Calculated properties

We ran r²SCAN on KTaO3 (Pm-3m, #221) (+1.8% shear strain between [001] and [110]) and found that its mean nearest-neighbour (NN) spacing is 2.156 Å, its shortest Ta nearest-neighbour distance is 1.994 Å and its maximum first-shell bond length around tantalum is 1.996 Å.
When Sn2Ge2STe3 (R3m) (+3% biaxial strain in the (0001) plane, other dimensions held) is calculated with r²SCAN, the mean nearest-neighbour (NN) spacing is 2.885 Å, the shortest Sn nearest-neighbour distance is 2.775 Å and the maximum first-shell bond length around tin is 3.517 Å.
When Zn3Ag (P-6m2, #187) (on the lattice of Au3Ag) is calculated with r²SCAN, the mean nearest-neighbour (NN) spacing is 2.884 Å and the average distance from the Zn site to its 12 nearest neighbors is 2.915 Å.
When LaScF6 (Fm-3m) (on the lattice of LaGaF6) is calculated with HSE, the mean nearest-neighbour (NN) spacing is 2.005 Å and the average distance from the Sc site to its 6 nearest neighbors is 1.970 Å.
When Mg3ZnGe2O8 (P-3m1, #164) (on the lattice of Mg3ZnSi2O8) is calculated with r²SCAN, the mean nearest-neighbour (NN) spacing is 1.823 Å and the average distance from the Ge site to its 4 nearest neighbors is 1.753 Å.
We ran r²SCAN on ZrAgPdAu (Pmmm, #47) (on the lattice of ZrRhPdAu) and found that its mean nearest-neighbour (NN) spacing is 2.775 Å and its average distance from the Ag site to its 12 nearest neighbors is 2.849 Å.
We ran r²SCAN on CaTe (P6_3/mmc, #194) (+1.5% uniaxial strain along [1-100], other dimensions held) and found that its mean nearest-neighbour (NN) spacing is 3.219 Å, its shortest Te nearest-neighbour distance is 3.219 Å and its maximum first-shell bond length around tellurium is 3.231 Å.
When NbCdI4 (C2/m, #12) (on the lattice of VCdI4) is calculated with r2SCAN+D3(BJ) (remark: doubtful: the cells may be in different spin or electronic states, so their differences needn't come from the stated change), the mean nearest-neighbour (NN) spacing is 2.859 Å and the average distance from the Nb site to its 6 nearest neighbors is 2.865 Å.
We ran r²SCAN on Rh2Ga2Ge (P-3m1, #164) (on the lattice of Co2Ga2Ge) and found that its mean nearest-neighbour (NN) spacing is 2.372 Å and its average distance from the Rh site to its 11 nearest neighbors is 2.529 Å.
We ran r²SCAN on Ca3In2Al (Cmmm, #65) (on the lattice of Ca3In2Sn) and found that its mean nearest-neighbour (NN) spacing is 3.301 Å and its average distance from the Al site to its 14 nearest neighbors is 3.535 Å.
We ran r²SCAN on tetragonal BaPbO3 (I4/mcm, #140) (+2% biaxial strain in the (100) plane, other dimensions held) and found that its mean nearest-neighbour (NN) spacing is 2.312 Å, its shortest Ba nearest-neighbour distance is 2.814 Å and its maximum first-shell bond length around barium is 3.069 Å.
When BaCuAs2 (Cmcm, #63) (-1.5% biaxial strain in the (001) plane, other dimensions held) is calculated with r²SCAN, the mean nearest-neighbour (NN) spacing is 2.714 Å, the shortest Cu nearest-neighbour distance is 2.509 Å and the maximum first-shell bond length around copper is 2.555 Å.
We ran r²SCAN on Zn3SSeTe (Cm, #8) (+1.12% shear strain between [001] and [010]) and found that its mean nearest-neighbour (NN) spacing is 2.410 Å, its shortest Se nearest-neighbour distance is 2.459 Å and its maximum first-shell bond length around selenium is 2.473 Å.
We ran GGA-PBEsol on InAl (P2_1/m, #11) (on the lattice of InSn) and found that its mean nearest-neighbour (NN) spacing is 3.024 Å and its average distance from the Al site to its 12 nearest neighbors is 3.290 Å.
We ran r²SCAN on KHBr2 (C2/c, #15) (on the lattice of KHI2) and found that its mean nearest-neighbour (NN) spacing is 2.069 Å and its mean first-shell distance at the Br site is 1.709 Å.
We ran r²SCAN on MoPdNi2Ge2 (P4mm, #99) (-1.5% uniaxial strain along [001], other dimensions held) and found that its mean nearest-neighbour (NN) spacing is 2.404 Å, its shortest Pd nearest-neighbour distance is 2.453 Å and its maximum first-shell bond length around palladium is 3.172 Å.